DFT results

According to r2SCAN, the (Hf_Y–Si_Y) defect complex in cubic yttrium oxide (charge -2, C1 symmetry, local vibrational mode: the only one found about its light atoms, mainly a stretch of O-Si) (remark: its lab check passed, but had no case like this) has a harmonic wavenumber of 676 cm-1, a harmonic wavenumber (³⁰Si in place of ²⁸Si at the defect's Si) of 672 cm-1 and a harmonic wavenumber (¹⁸O in place of ¹⁶O at an O 1.76 Å from the defect's Si) of 656 cm-1.
According to r2SCAN, a Ga atom (bonded to 4 O at 1.82 to 1.96 Å) in amorphous Ga-Zn oxide (Ga:Zn = 5:1) (defect-free, quenched sample 4) (remark: such values missed their lab check; a learned potential made the glass) has a quadrupole coupling C_Q of ⁷¹Ga of 25.5 MHz and a field-gradient asymmetry η of 0.85.
At the HSE06 level, the (Si_B–V_N) defect complex in c-boron nitride (charge -1, spin 1/2, about C1 symmetry, nucleus: B with 3 N at 1.54 to 1.61 Å and 1 Si at 2.02 Å, 2.7 Å from the atom with the most spin) (remark: in a test radical the isotropic part was over 25% off the all-electron value) shows an isotropic ¹¹B hyperfine coupling a of 54.9 MHz and an axial ¹¹B hyperfine coupling b (A∥ = a + 2b) of 7.66 MHz.
At the r2SCAN+rVV10 level, Ti(NMe2)4 adsorbed on bare β-Si3N4(0001) (adsorbed as the whole molecule, 0.67 per square nanometre) (remark: the surface is metastable, as it has a lower form; at best metastable, as a reacted form is lower in r2SCAN+rVV10) shows a deformation energy of the surface of 1.34 eV, a deformation energy of the adsorbate of 2.59 eV, an interaction energy of the deformed adsorbate and surface of -9.78 eV and a nonlocal dispersion term of the adsorption energy of -1.03 eV.
According to r2SCAN+rVV10, Li/Hf co-substituted wurtzite GaN with cation-site fractions of 2.08% Li and 4.17% Hf (cell relaxed to zero stress, single Ga₄₅Hf₂LiN₄₈ SQS, all units switched together via the layered hexagonal phase) has a volume per cation site (at the transition state) of 22.42 Å³, a c/a ratio (at the transition state) of 1.415 and a computed band gap (at the transition state) of 1.79 eV.
At the optB88-vdW//rev-vdW-DF2 level, the reaction Mo(N(CH3)2)4(g) → Mo(s) + 8/3 CH3NCH2(g) + 2/3 N2(g) + 8/3 CH4(g) (remark: this method missed its lab check, putting depositions too far uphill) shows an electronic reaction energy of 0.33 eV, a reaction free energy with each gas at 1 bar (200 °C) of -3.61 eV, a reaction free energy with each gas at 1 bar (300 °C) of -4.34 eV and a reaction free energy with each gas at 1 bar (400 °C) of -5.07 eV.
According to PBEsol on HSE06 geometries, Fe on Ga's site next to Mg on Ga's site in β-Ga2O3 [C2/m] (charge +1, spin 3/2, on the Ga site with 6 O at a mean 2.00 Å and the Ga site with 6 O at a mean 2.00 Å, about C1 symmetry, nucleus: Ga with 6 O at 1.92 to 2.12 Å, 3.09 Å from the atom with the most spin) (remark: the ground state is unsure; the isotropic part lacks core polarization) has an isotropic ⁶⁹Ga hyperfine coupling a of 5.19 MHz and an axial ⁶⁹Ga hyperfine coupling b (A∥ = a + 2b) of 1.04 MHz.
According to r2SCAN with half a core hole, an O atom (neighbours Zn at 1.95 Å (which has 4 O), Zn at 2.14 Å (5 O), In at 2.24 Å (5 O), In at 2.27 Å (6 O)) in amorphous In-Zn mixed oxide with a molar In-to-Zn ratio of 1:3 (non-defective cell, melt-quench realization 6, spectrum broadened by 1 eV, photon energies calibrated using the experimental ZnO peak) (remark: such values missed their lab check; a learned potential made the glass) has an onset of the O K-edge absorption (where the cross-section reaches 0.25 Mb) of 531.33 eV, a centroid of the O K-edge absorption (over 528 to 548 eV) of 538.03 eV, a peak energy of the O K-edge absorption (1st of 3 peaks) of 534.7 eV, a peak energy of the O K-edge absorption (2nd of 3 peaks) of 536.8 eV and a peak energy of the O K-edge absorption (3rd of 3 peaks) of 541.0 eV.
According to rev-vdW-DF2, SiHCl₃ adsorbed on silicon-terminated RhSi(011) with the MnP structure (lattice axes b < a < c) and a precoverage of 20.2 Rh per nm² (cell cross-section 1.58 nm^2) (remark: an adsorbed state may be short-lived; it may split as it lands) has a net Bader charge on the adsorbate of 0.04 e, a work function change on adsorption of -0.69 eV and a highest harmonic wavenumber of the adsorbate of 2227 cm-1.
According to r2SCAN, a Zn atom (bonded to 4 O at 1.93 to 2.00 Å) in amorphous Ga-Zn mixed oxide with a molar Ga-to-Zn ratio of 1:2 (pristine, quenched model 5) (remark: such values missed their lab check; a learned potential made the glass) has a quadrupole coupling C_Q of ⁶⁷Zn of -11.0 MHz and a field-gradient asymmetry η of 0.41.
According to r2SCAN, an In atom (bonded to 5 O; 2.71 Å from the defect) at an O vacancy (charge +2; the missing O was bonded to 1 In and 3 Zn; nearest metals Zn at 1.7 Å, Zn at 1.9 Å, Zn at 2.5 Å, In at 2.7 Å and Zn at 3.3 Å) in amorphous In-Zn mixed oxide with a molar In-to-Zn ratio of 1:5 (remark: not checked against measurements; a learned potential made the glass; includes a lasting rearrangement of the glass; without the cell's charged background, about 0.2 eV higher per unit of positive charge; with the core hole its sign may differ) has an initial-state In 1s binding-energy shift (relative to its element's mean in the defect-free film) of 0.66 eV and an initial-state In 1s binding-energy shift (relative to the same atom without the defect) of 0.46 eV.
According to LC-ωPBE-D3(BJ)/SMD//B3LYP-D4, the Br₂-induced oxidation in water of the Zn–S linkage in a Zn(OH)(H₂O)₂–SH cluster representing ZnS (3 additional explicit water molecules, 1 M etchant, stepwise oxidation) (remark: this method missed its lab check; includes the metal's uptake of water; the metal may hold too few waters) has a Gibbs energy of the reactant complex relative to the separated reactants (25 °C) of 7.7 kJ/mol, a Gibbs energy of the first transition state relative to the separated reactants (S-Br forms, 25 °C) of 12.1 kJ/mol, a Gibbs energy of the first intermediate relative to the separated reactants (with the bond whole and no new group other than water on the metal, 25 °C) of -17.8 kJ/mol, a Gibbs energy of the second intermediate relative to the separated reactants (with the bond whole and no new group other than water on the metal after the oxidant has split, 25 °C) of -142.3 kJ/mol, a Gibbs energy of the third intermediate relative to the separated reactants (with the bond whole and a new group other than water on the metal after the oxidant has split, 25 °C) of -164.3 kJ/mol and a Gibbs energy of the fourth transition state relative to the separated reactants (Zn-S breaks, 25 °C) of -111.1 kJ/mol.